1. pair of neutral Zn and Xe atoms in vacuum, lowest electronic state found, spin-unrestricted: scalar-relativistic CCSD(T) (remark: unlike r2SCAN's) excess of α over β electrons at an interatomic distance of 0.6 Å 2, excess of α over β electrons at an interatomic distance of 0.7 Å 0.00
2. m-hafnium dioxide, silicon-oxygen pair (Si_{Hf}–O_{i}), charge -2, at a 3-fold site of O, C1 symmetry, atom: the defect's O, with 3 Hf and 3 O as neighbours: r2SCAN meta-GGA Einstein wavenumber ν̃_E in the stiffest direction with the remaining atoms held fixed 612 cm^-1, middle principal Einstein frequency of the atom with the rest of the lattice held fixed 525 cm^-1, Einstein-oscillator wavenumber ν̃_E for one atom vibrating along its axis of smallest force constant in an otherwise rigid lattice 353 cm^-1
3. [SrCl(H2O)7]⁺ dissolved in water, square antiprismatic, singlet: B3LYP-D4/C-PCM with 12 explicit outer waters average strontium–chlorine bond length 3.007 angstrom, average Sr–O distance to the coordinated water molecules 2.677 angstrom, number of hydrogen bonds donated to outer-sphere water molecules 13, number of hydrogen bonds accepted from outer-sphere water molecules 7
4. bare bixbyite In2O3(111), top In atom (originally bonded to 5 O) carrying 3 Me2amd (the surface has 3 H on its O atoms; Me2amd = N,N'-dimethylacetamidinate), 1.78 nm² cell: r2SCAN+rVV10 (remark: a state may be metastable) atoms-in-molecules (AIM) Bader charge of In 1.88 e, total net charge on the ligands (Bader) -1.75 e, outward displacement of the In atom 1.73 angstrom, shortest surface bond of the In atom 2.08 angstrom, number of bonds still linking the In atom to the surface 2
5. reaction Ti(CH3)2Cp2* → Ti(cyclo[CCHCHCHCH])(CH3)2(Cp)* + H* on Si-terminated C54-TiSi2(111) precovered with 17.6 Ti per nm², 1.82 nm² cell: optB88-vdW//rev-vdW-DF2 (remark: the same calculation in rev-vdW-DF2 missed its lab check on clean surfaces' barriers; the program warned about an electronic state; it may split as it lands; the barrier may be too low, as DFT didn't follow the whole path) energy barrier for the surface reaction from the adsorbed initial state 0.07 eV
6. O_i defect in amorphous In-Zn oxide, cation ratio In:Zn = 2:1, at a site where it rests at charge 0 as a peroxide ion, with O bonded to In at 2.21 Å, In at 2.27 Å, In at 2.27 Å, and O bonded to In at 2.09 Å, In at 2.36 Å, In at 2.64 Å: r2SCAN meta-GGA (remark: a learned potential made the glass; not checked against measurements, and a related check on crystals missed; a single hole may be bound too weakly; one site in one model) charge-state transition level (-/0) under the CBM 0.56 eV, charge-state transition level (2-/-) under the CBM 0.76 eV, charge-state transition level (-/0) referenced to the VBM 0.39 eV, charge-state transition level (2-/-) referenced to the VBM 0.18 eV
7. an O vacancy near the interface of amorphous HfO2 on monolayer MoS2, 6.1 Å into the amorphous HfO2 from interface 1, total charge +1, reaction: H in the O vacancy → the vacancy + H on a nearby anion: HISS (remark: one path at one site in one model; not checked against measurements) activation barrier in the forward direction 3.03 eV, reverse activation energy 0.36 eV, ΔE_rxn 2.67 eV
8. (10-14)-oriented NiCl2 surface, top Ni atom (originally bonded to 5 Cl) carrying 1 CNCH3, 1.44 nm² cell: r2SCAN+rVV10 atoms-in-molecules (AIM) Bader charge of Ni 1.12 e, total net charge on the ligands (Bader) 0.11 e, outward displacement of the Ni atom 0.28 angstrom, shortest surface bond of the Ni atom 2.37 angstrom, number of bonds still linking the Ni atom to the surface 5
9. gas-phase reaction GaCl2(NSi2H6) → GaCl2 + NSi2H6, NSi2H6: disilylamido: a collision-limit estimate on CCSD(T)//PBE0-D3(BJ) (remark: not checked against measurements) log10 of the upper limit to the high-pressure-limit rate constant (s⁻¹) at 200 °C -24.2, log10 of the upper limit to the high-pressure-limit rate constant (s⁻¹) at 300 °C -16.5, log10 of the upper limit to the high-pressure-limit rate constant (s⁻¹) at 400 °C -11.2
10. amorphous TiO2 surface with an OH density of 4.1 nm⁻², reaction O-H* + Hf(NO3)4 → O-Hf(NO3)3* + HNO3, 1.46 nm² cell, gas at 10 Pa: transition-state theory on HSE06-D3(BJ)//r2SCAN+rVV10 (remark: r2SCAN+rVV10 missed its lab check on sticking probabilities; one patch of a glass that a learned potential made) log10(r_net / s⁻¹) per site at 150 °C, competing reactions neglected 2.7, log10(r_net / s⁻¹) per site at 250 °C, competing reactions neglected 4.0, log10(r_net / s⁻¹) per site at 350 °C, competing reactions neglected 3.9, log10(r_net / s⁻¹) per site at 450 °C, competing reactions neglected 3.4
11. calcium-doped HfO2 in the polar Pca2_1 phase, Ca on 3.12% of cation sites with compensating V_O on 1.56% of O sites, (001) film at +3% biaxial strain, one quasi-random Hf31CaO63 cell: DFT-LDA (remark: not checked against measurements) a 5.341 angstrom, b-axis lattice parameter 5.130 angstrom, lattice constant c 4.925 angstrom
12. hydrogen interstitial (H_i) in a-In-Ga-Zn-O with In:Ga:Zn = 5:1:3, 168-atom sample no. 4: DD-PBE0 (remark: a learned potential made the glass; not checked against measurements) charge transition level ε(+1/-1) below the CBM using the lowest-energy site of each charge state (-1 state restricted to the hydride) -0.85 eV, (+1/-1) charge transition level below the conduction band minimum, between the most stable site of each charge state -0.56 eV
13. gas-phase reaction [Ti(NH2)4]2 → 2 Ti(NH2)4: CCSD(T)//PBE0-D3(BJ) (remark: not checked against measurements) ΔH_diss(298 K) 128.3 kJ/mol
14. amorphous SiO2 surface with an OH density of 4.1 nm⁻², full inhibitor layer of hexanethiol (bound by HexSH + OH* → C6H13S* + H2O), 1.45 nm² cell, 3.4 molecules per nm²: optB88-vdW//r2SCAN+rVV10 (remark: r2SCAN+rVV10 missed its lab check on layers' densities and losses; one patch of a glass that a learned potential made; the full layer is unfavourable at 200 °C and 100 Pa; the slab has a lower form; this layer may not form) reaction energy per molecule, averaged over the layer 0.00 eV, reaction energy for returning the most weakly bound molecule to the layer 0.03 eV
15. Pt(111)/m-HfO2(010)/Pt(111) stack with an interstitial H, 8.8 Å from the electrode's outer plane at interface 2, in the monoclinic HfO2, 9.4×10¹³ per cm²: HSE06 hybrid DFT (remark: one site in one model; run without spin; only one void was searched; not checked against measurements) E_f at the electrode's E_F (H2 molecule reference) 0.54 eV
16. clean (111) surface of palladium, etch step HF(g) → F (on 3 Pd) + H (on 3 Pd) (HF breaking its H-F bond), 1.05 nm² cell: RPBE//r2SCAN+rVV10 (remark: not checked against measurements; its electronic state is in doubt) E_ads before reaction (negative = bound) 0.03 eV, E(product) − E(separated reactants) 0.54 eV